transition-state theory on optB88-vdW//r2SCAN+rVV10 run on wurtzite-structure (B4) CoO(0001) with 5.7 bridging OH per nm², standing in for the native oxide of cobalt, reaction OH* + BuSH → SBu* + H2O (BuSH = butanethiol), 1.40 nm² supercell, gas pressure 10 Pa (remark: r2SCAN+rVV10 missed its lab check on sticking probabilities; includes a rearrangement of the surface; this method nearly closes the oxide's gap) finished: log10(r_net / s⁻¹) per site at 150 °C, competing reactions neglected = 4.4, log10(r_net / s⁻¹) per site at 250 °C, competing reactions neglected = 4.4, log10(r_net / s⁻¹) per site at 350 °C, competing reactions neglected = 4.3, log10(r_net / s⁻¹) per site at 450 °C, competing reactions neglected = 4.3
RPBE ΔSCF on r2SCAN+rVV10 geometries run on (0001) face of ruthenium with 25% of its hcp hollows filled by oxygen in a 2×2 superstructure, N atom (in FN; bonded to F, and to 3 Ru of the surface) of reacted NF3 (split into FN (on Ru) and 2 × F (on Ru)), adsorbed at an areal density of 0.99/nm² (remark: not checked against measurements; other products may be lower) finished: N 1s chemical shift from nitrogen bonded to 3 F in the free NF3 molecule, vacuum-referenced by adding the adsorbate-free surface's work function = -9.81 eV
HSE run on cubic BAs in F-43m, interstitial Ni, neutral finished: Ni–B distance to the 4 nearest B neighbors = 2.11 Å, longitudinal force constant ΦL(Ni–B) for the 4 B atoms nearest to Ni = 3.8 eV/Å², Ni–As distance to the 6 nearest As neighbors = 2.45 Å, longitudinal force constant ΦL(Ni–As) for the 6 As atoms nearest to Ni = 2.8 eV/Å²
r2SCAN + T-matrix and Boltzmann transport run on alpha-Al2O3 in R-3c, Zr on Al's site, charge +1, no free-carrier scattering, averaged over directions (remark: this method missed its lab check on dopants that give free carriers; the defect's scattering is probably a little low) finished: lattice thermal conductivity κL (300 K, 1e17 defects/cm³) = 39.5 W m⁻¹ K⁻¹, phonon heat conductivity for 1 × 10¹⁸ defects per cubic centimetre at 300 K = 39.3 W m⁻¹ K⁻¹, lattice heat conductivity for 1 × 10¹⁹ defects per cubic centimeter at 300 K = 37.3 W m⁻¹ K⁻¹, κL at 300 K with 1 × 10²⁰ defects/cm³ = 28.8 W m⁻¹ K⁻¹, kL (300 K, defect conc. 1e21 cm⁻³) = 14.3 W m⁻¹ K⁻¹
HISS run on hydrogen interstitial (H_i) in the vicinity of the monolayer MoS2/a-HfO2 interface, 5.9 Å into the amorphous HfO2 from interface 2, bonded to 1 O at charge +1, bonded to 2 Hf at charge -1, Fermi level at the VBM of monolayer MoS2, against H2 molecules (remark: one site in one model; not checked against measurements) finished: E_f (q = -1) = 4.09 eV
r²SCAN run on amorphous In-Zn oxide (In:Zn = 1:1), In atom (bonded to 5 O at 2.05 to 2.28 Å), defect-free, quenched sample 1 (remark: such values missed their lab check, which had only other elements; a learned potential made the glass) finished: C_Q(¹¹⁵In) = 185 MHz, asymmetry parameter η of the electric field gradient tensor = 0.68
r2SCAN + harmonic transition-state theory run on oxygen vacancy (V_O) close to the interface between amorphous HfO2 and amorphous In3GaZn2O8, 6.0 Å into the amorphous HfO2 from interface 2, total charge +1, reaction: H in the O vacancy → the vacancy + H on a nearby anion (remark: one path at one site in one model; may include a change elsewhere in the stack; a lower spin state wasn't relaxed; only H's modes are counted; no tunnelling; not checked against measurements) finished: kH/kD for the forward reaction at 125 °C = 1.6, kH/kD for the forward reaction at 400 °C = 1.5
ωB97M-V//PBE0-D3(BJ) run on gas-phase reaction AlBr → Al + Br (remark: not checked against measurements) finished: reaction enthalpy ΔrH at T = 298 K = 439.8 kJ mol⁻¹
r²SCAN run on sinoite (Si2N2O), O–vacancy defect pair (O_N–V_Si), charge state -3 (remark: such values missed their lab check; the frozen core may make Si's shifts 10 to 20% too large) finished: initial-state Si 2p core-level binding energy shift relative to the pristine crystal for an atom 0.8 Å from the defect center = -1.41 eV, initial-state Si 2p core-level binding energy shift relative to the pristine crystal for an atom 2.5 Å from the defect center = -1.70 eV, initial-state Si 2p core-level binding energy shift relative to the pristine crystal for an atom 2.9 Å from the defect center = -2.78 eV, initial-state Si 2p core-level binding energy shift relative to the pristine crystal for an atom 3.4 Å from the defect center = -1.51 eV, initial-state Si 2p core-level binding energy shift relative to the pristine crystal for an atom 3.6 Å from the defect center = -1.36 eV, initial-state Si 2p core-level binding energy shift relative to the pristine crystal for an atom 3.7 Å from the defect center = -2.67 eV
harmonic transition-state theory on r2SCAN+rVV10//rev-vdW-DF2 run on transfer of SiH from adsorbed cyclo[CH(SiH)CHCHCHCH] to the Si-terminated (112) face of tetragonal MoSi2 to leave adsorbed Cp (remark: the same calculation in rev-vdW-DF2 missed its lab check on barriers; the surface itself rearranges; the saddle has no imaginary mode on a rigid slab) finished: lg(k_fwd/s⁻¹) at 200 °C = 7.9, lg(k_fwd/s⁻¹) at 300 °C = 9.2, lg(k_fwd/s⁻¹) at 400 °C = 10.2, log10(k_rev/s⁻¹) at 300 °C, per site at unit coverages = 9.4
rev-vdW-DF2 run on elementary step CHNH2* + * → NH2* + CH* on Mo(321) (remark: this method missed its lab check) finished: barrier height from the adsorbed reactant to the transition state = 0.57 eV
PBEsol (partly with r2SCAN force constants) + T-matrix and Boltzmann transport run on InAs, Te-on-As substitution (Te_As), +1 charge state, excluding phonon scattering by free carriers (remark: the same calculation in r2SCAN missed its lab check on dopants that give free carriers; the defect's scattering is probably a little low; the host's gap nearly or wholly closes in this functional) finished: defect concentration at which κ_latt(300 K) is 10% below its defect-free value = 2.3e+19 cm⁻³, defect concentration at which κ_latt(300 K) is 50% below its defect-free value = 4.9e+20 cm⁻³
r2SCAN+rVV10 run on freestanding TiO2 thin film with (100) surfaces and 8 cation layers derived from the orthorhombic α-PbO2-type structure (Pbcn), indexed with a = 4.5 Å, b = 5.5 Å, c = 4.9 Å, no adsorbates (remark: not checked against measurements; these methods wrongly put other TiO2 phases below rutile) finished: relative energy E_rel (bulk P42/mnm rutile = 0) = 334.8 meV per cation, energy of the parent bulk crystal relative to bulk rutile (P42/mnm) = -26.6 meV per cation
rev-vdW-DF2 run on substitutional Sn on the P site in freestanding single-layer black phosphorus (remark: depends on the cell's size; such values missed their lab check) finished: charge-state transition level (0/-1) referenced to the VBM = 0.50 eV, charge-state transition level (0/-1) under the CBM = 0.28 eV, CTL (0/-1) w.r.t. vacuum = -4.65 eV
HSE run on wurtzite AlN containing 66.7 at.% gallium relative to total cations, stress-free, Ga32Al16N48 SQS supercell, one configuration (remark: not checked against measurements) finished: a lattice parameter = 3.156 Å, lattice parameter c = 5.115 Å
harmonic transition-state theory on RPBE//rev-vdW-DF2 run on the reaction (CH3)3CN* → CH3C(CH2)(CH3)N* + H* on Mo/N-terminated β-Mo2N(001) finished: lg(k_fwd/s⁻¹) at 200 °C = 3.9, lg(k_fwd/s⁻¹) at 300 °C = 5.4, lg(k_fwd/s⁻¹) at 400 °C = 6.5, log10(k_rev/s⁻¹) at 300 °C, per site at unit coverages = 5.6
r²SCAN run on zinc-blende ZnSe in F-43m, interstitial W finished: tungsten Bader net charge at a total defect charge of +3 = 1.15 e, tungsten Bader net charge at a total defect charge of +2 = 0.91 e, tungsten Bader net charge at a total defect charge of +1 = 0.69 e, tungsten Bader net charge at a total defect charge of 0 = 0.46 e
HSE run on MgO, interstitial Ni atom (Ni_i), at the global minimum of its migration energy profile (remark: not checked against measurements) finished: V_rel (q = 0) = 23.3 Å³
optB86b-vdW on r2SCAN geometries run on TaC in Fm-3m, #225, vacancy-mediated Co diffusion, replacing tantalum, with a tantalum-site vacancy as its partner (remark: not checked against measurements) finished: binding energy of the solute–vacancy pair (positive values mean binding) = -0.03 eV
r²SCAN run on amorphous mixed oxide of indium, gallium and zinc in the atomic proportions 1:2:1, Zn atom (neighbours O at 1.84, 1.91 and 1.99 Å; nearest metal Ga at 2.73 Å; 2.0 Å from the defect) at an O vacancy (charge +1; the missing O was bonded to 1 In, 1 Ga and 1 Zn; nearest metals In at 1.9 Å, Zn at 2.0 Å, Ga at 2.6 Å, Ga at 3.7 Å and Ga at 3.9 Å) (remark: a learned potential made the glass; this form is never the stable one in HSE06) finished: atomic s spin population ρs in the PAW sphere = -0.004 electrons, p-projected spin density integrated over the atomic PAW sphere = 0.008 electrons, l = 2 spin population in the atom's PAW augmentation sphere = 0.029 electrons
PBEsol ΔSCF on r2SCAN+rVV10 geometries run on hydroxylated (-111) surface of monoclinic HfO2 with 2.3 terminal and 2.3 bridging OH groups per nm², surface O atom (bonded to H and Hf; accepting an H bond from O; level with the surface's top heavy atom; one of 3 alike) (remark: its lab check passed, but had no case like this) finished: O 1s CEBE (vs. vacuum, calibrated to one measured line) = 536.02 eV, O 1s binding energy shift relative to the substrate peak = 0.67 eV
GGA-PBEsol run on the Ir adatom on fcc Ir(111), ideal cut (remark: not checked against measurements) finished: formation energy, with the bulk as the reference state = 2.05 eV
r2SCAN with spin–orbit coupling + Boltzmann transport with a constant mean free path run on BaSn in Cmcm, #63, r2SCAN-optimized geometry with lattice parameters c < a < b (remark: not checked against measurements) finished: three-axis average of the transverse orbital MR at a field-mean free path product of 100 T nm = 1.9 %, three-axis average of the transverse orbital MR at a field-mean free path product of 1000 T nm = 99 %, orbital Δρ∥/ρ0 averaged over three axes at Bℓ = 100 T·nm = 0.24 %, orbital Δρ∥/ρ0 averaged over three axes at Bℓ = 1000 T·nm = 4.9 %
optB88-vdW//rev-vdW-DF2 run on adlayer of CO on the Si-terminated (011) surface of MnP-type RhSi (lattice parameters b < a < c), supercell area of 1.58 nm² (remark: not checked against measurements; at best metastable in rev-vdW-DF2) finished: average chemisorption or physisorption energy per adsorbate at 12.6 per nm², negative if bound = -0.70 eV
r2SCAN+rVV10 run on unsupported 4-cation-layer ZrO2 (001) slab cleaved from the centrosymmetric orthorhombic Pbcn phase, indexed with a = 5.0 Å, b = 5.6 Å, c = 5.2 Å, no adsorbates (remark: not checked against measurements; the Pbcn crystal isn't quite a minimum; the film left that phase as it relaxed, and what it became depends on the search; the k-mesh can miss a band edge) finished: mean ionization potential (IP) of the top and bottom surfaces = 7.21 eV, χ (mean of both faces) = 2.74 eV, theoretical E_gap (counting any surface states) = 4.47 eV
r²SCAN run on β-Si3N4 in P6_3/m, #176, Si interstitial (Si_i), charge -2, atom: N with 3 Si at 1.67 to 1.79 Å, 2.9 Å from the defect finished: N Bader charge q (ground state) = -2.31 e, Δq_Bader(N) relative to the pristine bulk = 0.00 e
rev-vdW-DF2 on r2SCAN+rVV10 geometries run on one Ru atom on free-standing monolayer 1H-MoS2 with two S vacancies, one in each face and as close as they can be, at 6% biaxial tension (remark: not checked against measurements; assumes that the spin changes freely; leaving the opening costs more) finished: barrier to cross the sheet from its landing position = 0.51 eV, penetration barrier through the sheet from the most stable site = 0.69 eV
r2SCAN+rVV10 run on wz-GaN:Mg,Ge with 8.33% Mg and 8.33% Ge as percentages of all cation sites, stress-free, Ga40Mg4Ge4N48 SQS supercell, one configuration finished: average Bader charge of Ga = 1.66 e, average Bader charge of Mg = 1.70 e, average Bader charge of Ge = 2.06 e, average Bader charge of N = -1.70 e
optB88-vdW//rev-vdW-DF2 run on C2 dissociation (C2* → 2 C*) on the Al termination of RuAl(100) (remark: not checked against measurements) finished: surface reaction energy ΔE, each adsorbate in its own cell = 1.10 eV
ωB97M-V/C-PCM//B3LYP-D4 run on aqueous cleavage of the Si-O bond of Si(OPO(OH)2)(OSiH3)2-OSiH3 (a cluster model of SiO2) by HF with H3O⁺, associative route in 1 M pre-associated etchant with 3 extra explicit solvent waters (remark: this method missed its lab check) finished: Gibbs energy change ΔG for forming the prereaction complex from the separated reactants at 25 °C = 8.0 kJ mol⁻¹, first transition-state free energy with respect to infinitely separated reactants (silicon–fluorine bond formation and hydrogen transfer, 25 °C) = 51.6 kJ mol⁻¹, Gibbs free energy of the first intermediate (adduct) relative to the separated reactants at 25 °C = 22.9 kJ mol⁻¹, ΔG of TS2 vs. separated reactants (H transfer, 25 °C) = 41.8 kJ mol⁻¹, free energy of intermediate 2 (an adduct) with respect to the isolated reactants at 25 °C = 21.2 kJ mol⁻¹, Gibbs energy ΔG of the Si–O bond-breaking transition state TS3 at 25 °C referenced to infinitely separated reactants = 24.6 kJ mol⁻¹
harmonic transition-state theory on optB88-vdW//rev-vdW-DF2 run on the reaction Co(Me-amd)2* → Co(CH3NC(CH3)NCH2)(Me-amd)* + H* on Co(0001), Me-amd: N,N'-dimethylacetamidinate (remark: the same calculation in rev-vdW-DF2 missed its lab check on barriers) finished: lg(k_fwd/s⁻¹) at 200 °C = 6.1, lg(k_fwd/s⁻¹) at 300 °C = 7.3, lg(k_fwd/s⁻¹) at 400 °C = 8.1, log10(k_rev/s⁻¹) at 300 °C, per site at unit coverages = 7.0, log₁₀ of the surface reaction probability per collision from the gas phase at 300 °C = 0.0
PBE0-D3(BJ)//ωB97X-D3(BJ) run on polar dissociation of an isolated SiHFClI molecule to SiHFCl⁺ and I⁻ by electron impact (remark: not checked against measurements) finished: 0 K thermochemical threshold energy = 8.39 eV